DFT results

| Formula | Case | Method | Remark | ΔH_298 with respect to the isolated reactants [kJ/mol] |
|---|---|---|---|---|
| the reactant complex of the gas-phase protolysis In(CH3)F2 + HF → InF3 + CH4 | singlet | PBE0-D3(BJ)//ωB97X-D3(BJ) | not checked against measurements | -59.7 |
| product complex of the gas-phase reaction Hf(N(CH3)2)4 + C6H5OH → Hf(OC6H5)(N(CH3)2)3 + HN(CH3)2 | singlet; second reactant: a molecular model of a phenolic hydroxyl; surface modeled: an oxidised carbon mask, or a resist | r2SCAN-D4//ωB97X-D3(BJ) | not checked against measurements | -151.1 |